VFe$_{2}$O$_{5}$ in C2/c | r²SCANh | theoretical minimum direct energy gap 0.56 eV | crystal density 4.16 g/cm³ | energy relative to competing phases 73 meV/atom
TiIn2Sn in Pmma | DFT-r2SCAN | formation energy from the elements -0.12 eV atom⁻¹
Na2AgCr2O8 in C2/m | r²SCAN+U | bulk modulus K 47 GPa
orthorhombic lanthanum chromium oxide | r²SCAN+U | magnetization M 0.00 μB per atom
ZnIn2SnO6 in P-3m1 | r²SCAN+rVV10 | magnetization M 0.00 μB per atom
VZrO$_{3}$ in Pna2$_{1}$ | r²SCAN+U | theoretical minimum direct energy gap 1.91 eV
Li5BiO in Pna21 | r²SCAN+rVV10 | formation energy from the elements -1.20 eV atom⁻¹
IrBi2O7 in No. 7 | r²SCAN+rVV10 | formation energy from the elements -0.96 eV atom⁻¹
ZrBaSe$_{2}$S in Pnma | DD-RSH-CAM with spin-orbit coupling | theoretical band gap 1.18 eV
Zr$_{2}$Cu$_{2}$O$_{5}$ in P$\bar{1}$ | DFT-r2SCAN | maximum local magnetic moment 0.59 μ_B | μ$_{0M}$ 0.01 T | absolute value of the spin polarization at E$_{F}$ 30 % | energy advantage of parallel spin alignment over the best alternative arrangement -7 meV per magnetic atom
GaZnN$_{2}$ in P3m1 | DFT-r2SCAN | crystal density 5.52 g/cm³ | energy relative to competing phases 57 meV/atom | cohesive energy of the solid 3.76 eV atom⁻¹ | N(E$_{F}$) 0.05 per eV per atom
CrTiGe in P$\bar{6}$2m | DFT-r2SCAN | magnetization M 0.58 μB per atom
AlRuO3 in P21212 | DFT-r2SCAN | crystal density 6.33 g/cm³ | energy relative to competing phases 160 meV/atom | cohesive energy of the solid 5.71 eV atom⁻¹
BaMo2O7 in Pbcm | DFT-r2SCAN | crystal density 4.06 g/cm³ | energy relative to competing phases 52 meV/atom | cohesive energy of the solid 5.75 eV atom⁻¹
Ti$_{4}$Hg$_{2}$N$_{3}$ in R$\bar{3}$m | DFT-r2SCAN | crystal density 9.17 g/cm³ | cohesive energy of the solid 5.14 eV atom⁻¹ | N(E$_{F}$) 0.434 per eV per atom
Fe$_{3}$MnB$_{2}$ in Amm2 | DFT-r2SCAN | elastic shear modulus 137 GPa | Young's modulus E 341 GPa
LuLaTe$_{3}$ in Fddd | r²SCAN+rVV10 | formation energy from the elements -1.64 eV atom⁻¹
Ge$_{5}$C$_{2}$F$_{2}$ in P1 | r²SCAN+rVV10 | formation energy from the elements -0.65 eV atom⁻¹
Be4SiC3 in I-4m2 | DFT-r2SCAN | crystal density 2.73 g/cm³ | energy relative to competing phases 131 meV/atom | cohesive energy of the solid 5.50 eV atom⁻¹
niobium dinitride (NbN$_{2}$) in C2/m | DFT-r2SCAN | average volume per atom 15.4 Å³/atom
Cs2EuO2 in P-1 | DFT-r2SCAN | crystal density 4.98 g/cm³ | energy relative to competing phases 14 meV/atom | cohesive energy of the solid 3.81 eV atom⁻¹ | N(E$_{F}$) 0.73 per eV per atom
Zn$_{4}$TiZr in F$\bar{4}$3m | DFT-r2SCAN | average volume per atom 15.7 Å³/atom
Pb$_{3}$O$_{2}$ in P4/nmm | r²SCAN+rVV10 | average volume per atom 22.0 Å³/atom
YCoMnF7 in P212121 | r²SCAN+U | crystal density 4.48 g/cm³ | energy relative to competing phases 40 meV/atom
Rh$_{7}$Mo in P$\bar{6}$m2 | DFT-r2SCAN | formation energy from the elements -0.10 eV atom⁻¹
Co$_{4}$Nb$_{5}$Ge in C2/m | DFT-r2SCAN (remark: the magnetic order is undecided) | maximum local magnetic moment 1.89 μ_B | μ$_{0M}$ 0.27 T | absolute value of the spin polarization at E$_{F}$ 1 % | energy advantage of parallel spin alignment over the best alternative arrangement -4 meV per magnetic atom
RuYO$_{4}$ in P2$_{1}$/c | DFT-r2SCAN | crystal density 5.88 g/cm³ | energy relative to competing phases -33 meV/atom | cohesive energy of the solid 5.93 eV atom⁻¹
RbCsO in R$\bar{3}$m | G0W0 from HSE06 | smallest direct quasiparticle gap from G0W0 on top of HSE06 2.93 eV | minimum direct gap minus fundamental gap (G0W0 on HSE06) 0.38 eV
lithium metaborate (LiBO$_{2}$) in Pca2$_{1}$ | G0W0 from r²SCAN | smallest direct bandgap in single-shot GW (G₀W₀) with spin–orbit effects 11.89 eV | theoretical minimum direct gap minus fundamental gap from G0W0 with spin-orbit coupling 0.26 eV
Se in R-3 | r²SCAN+rVV10 | magnetization M 0.00 μB per atom
GaBiO$_{3}$ in Pc | r²SCAN+rVV10 | magnetization M 0.00 μB per atom
Mo$_{3}$WN$_{6}$ in P6$_{3}$22 | DFT-r2SCAN | formation energy from the elements -0.56 eV atom⁻¹